Simulation summary

GaN (P63mc) with Bi on 6.25% of the N sites (2.7×10²¹ cm⁻³), periodic array of neutral dopants, at the undoped r2SCAN lattice, no spin-orbit coupling / HSE06 on r2SCAN geometries (remark: not checked against measurements; other states lie between the host-like edges) / calculated gap between the doped cell's filled and empty bands (at the sampled k-points) 0.316 eV
MgZnO₂, Pmc2₁ phase, with 12.5% of Mg replaced by Ge (2.6 × 10^21 cm^-3), chemically ordered alloy, periodic neutral impurities, r2SCAN lattice of the undoped host, spin-orbit coupling neglected / HSE06 on r2SCAN geometries (remark: not checked against measurements; the host is distorted throughout the cell) / calculated gap between the doped cell's filled and empty bands (at the sampled k-points) 2.805 eV